Computed values

Task: estimate the DFT-r2SCAN result for a pair of Cu_Ir and Ir_Cu antisite defects in Ir2CuO6 [#136] (charge: 0).
Answer: antisite pair formation energy (nearby sites) 0.60 eV

Task: estimate the DFT-HSE06 result for interstitial Zn (Zn_i) diffusion in rock-salt MgO (charge state +2).
Answer: ΔE_m for 3D migration 0.86 eV

Q: What does r2SCAN+rVV10 give for the (011) surface plane of C24H28B2CaN16O2 [#2] (terminated by H (out of C2H2N) over CHN (out of C3H3N), half a plane of C2N2, C2H2 (out of C3H3N), H, H, C2H2, C2HN (out of C2H2N) and N)?
A: The Δz of surface H (positive away from the slab center) is 0.08 angstrom.

Q: What does r2SCAN with HSE06 band edges give for As on Ga's site in GaAl3As4 [P-43m]?
A: The E_ZPL (hole capture, initial charge 0) is 0.98 eV, the Franck-Condon shift d_FC for capture of a hole by a center of charge 0 is 0.10 eV, the PL peak position for radiative hole capture by the 0 charge state is 0.87 eV and the emission FWHM at room temperature for hole capture in charge state 0 is 0.17 eV.